Q: What does DFT (r2SCAN) give for hexagonal ZrCu$_2$Ga (space group P6$_3$/mmc, No. 194)?
A: The near-Fermi-level density of states (DOS, window half-width ≈ 0.2 eV) is 0.421 states/eV per atom.

Task: estimate the HISS result for cubic V$_3$W$_5$ (space group Im$\bar{3}$m, No. 229) (in the Nb$_3$W$_5$ lattice).
Answer: near-Fermi-level density of states (DOS, window half-width ≈ 0.2 eV) 0.684 states/eV per atom

Q: What does DFT (r2SCAN) give for orthorhombic LaCoSi$_2$ (space group Cmcm, No. 63)?
A: The near-Fermi-level density of states (DOS, window half-width ≈ 0.2 eV) is 0.479 states/eV per atom, the spin polarisation of the electronic states near the Fermi level is 13.20 % and the largest atomic spin magnetic moment is 0.822 Bohr magnetons.

Task: estimate the SCAN result for NiIr7 (space group Fm-3m).
Answer: near-Fermi-level density of states (DOS, window half-width ≈ 0.2 eV) 0.804 states/eV per atom, spin polarisation of the electronic states near the Fermi level -11.18 % and largest atomic spin magnetic moment 1.196 Bohr magnetons

Q: What does r2SCAN+rVV10+SOC give for BaMgAg (space group P4/nmm)?
A: The near-Fermi-level density of states (DOS, window half-width ≈ 0.2 eV) is 0.788 states/eV per atom.

Q: What does hybrid DFT (HSE06) give for ZrIrCuZn (space group I-4m2)?
A: The near-Fermi-level density of states (DOS, window half-width ≈ 0.2 eV) is 0.396 states/eV per atom and the Fermi velocity averaged over the Fermi surface is 3.860 10⁵ m/s.

Task: estimate the BEEF-vdW result for tetragonal CaRu$_2$P$_2$ (space group I4/mmm, No. 139).
Answer: near-Fermi-level density of states (DOS, window half-width ≈ 0.2 eV) 0.280 states/eV per atom

Task: estimate the DFT (PBEsol) result for tetragonal TaVTi$_4$Ga$_2$ (space group I4/mmm, No. 139) ((001) biaxial strain, ε = -2%).
Answer: near-Fermi-level density of states (DOS, window half-width ≈ 0.2 eV) 1.171 states/eV per atom, spin polarisation of the electronic states near the Fermi level -0.32 %, largest atomic spin magnetic moment 0.739 Bohr magnetons, E$_{strained}$ − E$_{unstrained}$ 2.600 meV/atom and half-trace of the in-plane stress tensor (compression negative) -1.485 GPa

Task: estimate the r2SCAN+SOC result for tetragonal HfZrTa$_2$Si$_2$ (space group I4mm, No. 107).
Answer: near-Fermi-level density of states (DOS, window half-width ≈ 0.2 eV) 0.421 states/eV per atom

Task: estimate the DFT (PBEsol) result for cubic Cr$_3$Si (space group Fm$\bar{3}$m, No. 225) (ε_[001] = -0.8%, uniaxial).
Answer: near-Fermi-level density of states (DOS, window half-width ≈ 0.2 eV) 0.848 states/eV per atom, Fermi velocity averaged over the Fermi surface 2.950 10⁵ m/s, spin polarisation of the electronic states near the Fermi level -2.35 %, largest atomic spin magnetic moment 0.623 Bohr magnetons, E$_{strained}$ − E$_{unstrained}$ 0.409 meV/atom and applied uniaxial stress (σ > 0 for tension) -1.246 GPa

Task: estimate the hybrid DFT (HSE06) result for trigonal In$_3$NAs$_2$ (space group P3m1, No. 156) (biaxially strained by +2% in the (10$\bar{1}$0) plane, cell otherwise fixed).
Answer: near-Fermi-level density of states (DOS, window half-width ≈ 0.2 eV) 0.090 states/eV per atom, E$_{strained}$ − E$_{unstrained}$ 9.431 meV/atom and half-trace of the in-plane stress tensor (compression negative) 3.009 GPa

Q: What does HISS give for Mg3ZrRh4 (space group P4/mmm)?
A: The near-Fermi-level density of states (DOS, window half-width ≈ 0.2 eV) is 0.269 states/eV per atom.

Task: estimate the DFT (r2SCAN) result for Ca2PtNiGe2 (space group P-4m2).
Answer: near-Fermi-level density of states (DOS, window half-width ≈ 0.2 eV) 0.670 states/eV per atom, unscreened plasma energy averaged over polarisation directions 4.111 eV, in-plane Drude plasma frequency 4.661 eV, free-carrier plasma energy in the c direction 2.693 eV, direction-averaged ρλ 13.15 10⁻¹⁶ Ω m² and product of resistivity and electron mean free path in the ab plane 10.12 10⁻¹⁶ Ω m²

Task: estimate the DFT (LDA) result for tetragonal CuAl$_2$Se$_4$ (space group I$\bar{4}$2m, No. 121).
Answer: near-Fermi-level density of states (DOS, window half-width ≈ 0.2 eV) 0.568 states/eV per atom

Task: estimate the optB88-vdW result for NiAs-type IrSn (space group P63/mmc) (+1.5% biaxial strain in the (11-20) plane).
Answer: near-Fermi-level density of states (DOS, window half-width ≈ 0.2 eV) 0.392 states/eV per atom, Fermi velocity averaged over the Fermi surface 7.687 10⁵ m/s, E$_{strained}$ − E$_{unstrained}$ 4.930 meV/atom and half-trace of the in-plane stress tensor (compression negative) 2.629 GPa

Q: What does HISS give for tetragonal ZrAlSe (space group P4/nmm, No. 129)?
A: The near-Fermi-level density of states (DOS, window half-width ≈ 0.2 eV) is 0.251 states/eV per atom.

Task: estimate the rMS-RPBEl result for orthorhombic TiTaRuAl (space group Pmmm, No. 47).
Answer: near-Fermi-level density of states (DOS, window half-width ≈ 0.2 eV) 0.774 states/eV per atom and Fermi velocity averaged over the Fermi surface 3.925 10⁵ m/s

Task: estimate the DFT (r2SCAN) result for WC-type TaC (+2.25% shear, axes [11$\bar{2}$0] and [1$\bar{1}$00]).
Answer: near-Fermi-level density of states (DOS, window half-width ≈ 0.2 eV) 0.793 states/eV per atom, Fermi velocity averaged over the Fermi surface 3.785 10⁵ m/s, E$_{strained}$ − E$_{unstrained}$ 3.368 meV/atom and shear stress σ$_s$ 4.130 GPa

Task: estimate the PBEsol+SOC result for NbWSe3Te (space group P3m1).
Answer: near-Fermi-level density of states (DOS, window half-width ≈ 0.2 eV) 0.619 states/eV per atom

Task: estimate the DFT (PBEsol) result for rhombohedral Hf$_5$Si (space group R32, No. 155) (in the Ti$_5$Si lattice).
Answer: near-Fermi-level density of states (DOS, window half-width ≈ 0.2 eV) 0.700 states/eV per atom

Q: What does BEEF-vdW give for tetragonal RuSn$_2$ (space group I4/mcm, No. 140) ((110) biaxial strain, ε = -2%)?
A: The near-Fermi-level density of states (DOS, window half-width ≈ 0.2 eV) is 0.742 states/eV per atom, the E$_{strained}$ − E$_{unstrained}$ is 11.97 meV/atom and the half-trace of the in-plane stress tensor (compression negative) is -4.782 GPa.

Task: estimate the DFT (PBEsol) result for trigonal AgLiCdO$_2$ (space group P3m1, No. 156) (in the NaLiCdO$_2$ lattice).
Answer: near-Fermi-level density of states (DOS, window half-width ≈ 0.2 eV) 0.464 states/eV per atom

Q: What does HISS give for ZrHf2W (space group P4/mmm) (on the lattice of ZrTi2W)?
A: The near-Fermi-level density of states (DOS, window half-width ≈ 0.2 eV) is 0.994 states/eV per atom and the Fermi velocity averaged over the Fermi surface is 5.075 10⁵ m/s.

Task: estimate the PBEsol+SOC result for MnSnTaS6 (space group P3m1).
Answer: near-Fermi-level density of states (DOS, window half-width ≈ 0.2 eV) 0.327 states/eV per atom, largest atomic spin magnetic moment 2.984 Bohr magnetons and magnitude of the largest atomic orbital magnetic moment 0.002 Bohr magnetons

Task: estimate the MS2 result for hexagonal MgSn (space group P$\bar{6}$m2, No. 187).
Answer: near-Fermi-level density of states (DOS, window half-width ≈ 0.2 eV) 0.448 states/eV per atom

Task: estimate the hybrid DFT (HSE06) result for tetragonal Hf$_3$TaN$_4$ (space group P4/mmm, No. 123).
Answer: near-Fermi-level density of states (DOS, window half-width ≈ 0.2 eV) 0.261 states/eV per atom

Q: What does vdW-DF3-opt2 give for TiMoN (space group P4/nmm)?
A: The near-Fermi-level density of states (DOS, window half-width ≈ 0.2 eV) is 0.621 states/eV per atom.

Q: What does HISS give for monoclinic W$_2$Ta$_3$ (space group C2/m, No. 12)?
A: The near-Fermi-level density of states (DOS, window half-width ≈ 0.2 eV) is 0.635 states/eV per atom, the arithmetic mean of the Voigt and Reuss shear moduli is 79.53 GPa, the Hill Young's modulus E$_H$ is 216.0 GPa, the Hill-averaged Poisson ratio is 0.358, the aggregate compressional wave velocity V$_P$ is 4.496 km s⁻¹ and the transverse wave speed c$_T$ in a polycrystalline solid is 2.115 km s⁻¹.
Measurements on Ta0.6W0.4 (alloy, Im-3m) find a Young's modulus of 290 GPa (polycrystal, powder metallurgy, read from smoothed curve).

Q: What does DFT (r2SCAN) give for trigonal TiMoCN (space group P$\bar{3}$m1, No. 164)?
A: The near-Fermi-level density of states (DOS, window half-width ≈ 0.2 eV) is 0.558 states/eV per atom.

Task: estimate the BEEF-vdW result for Ba2PtZnN (space group P4/mmm).
Answer: near-Fermi-level density of states (DOS, window half-width ≈ 0.2 eV) 0.772 states/eV per atom

Q: What does DFT (PBEsol) give for tetragonal Co$_4$Rh (space group I4/m, No. 87)?
A: The near-Fermi-level density of states (DOS, window half-width ≈ 0.2 eV) is 1.275 states/eV per atom, the spin polarisation of the electronic states near the Fermi level is -52.79 %, the arithmetic mean of the Voigt and Reuss shear moduli is 106.2 GPa, the Hill Young's modulus E$_H$ is 276.8 GPa, the single-crystal elastic constant C11 is 350.0 GPa and the single-crystal elastic constant C12 is 160.2 GPa.

Q: What does DFT (r2SCAN) give for orthorhombic Hf$_2$ZrPb$_3$ (space group Cmmm, No. 65)?
A: The near-Fermi-level density of states (DOS, window half-width ≈ 0.2 eV) is 0.367 states/eV per atom.